According to r²SCAN, KSc4S6 in P2/m, monoclinic (without spin polarization) has a volume of 23.1 Å³/atom.